{"formula": "(103) tetragonal copper chromite surface", "sg": "#141", "xc": "r2SCAN+U", "remark": "may be polar", "surface energy [J/m2]": 1.5}
{"formula": "orthorhombic Ni4GeSi", "sg": "#31", "xc": "r2SCAN meta-GGA", "shear modulus [GPa]": 59, "Young's modulus [GPa]": 160}
{"formula": "kyawthuite (bismuth antimonate)", "sg": "#15", "xc": "G₀W₀@r2SCAN (with r2SCAN's spin-orbit coupling added)", "theoretical least direct gap by G0W0 with spin-orbit coupling [eV]": 4.46, "theoretical excess of the least direct gap over the band gap by G0W0 with spin-orbit coupling [eV]": 0.04}
{"formula": "rhombohedral CoAlO3", "sg": "#148", "xc": "HSE06 hybrid DFT", "formation energy [eV/atom]": -2.2}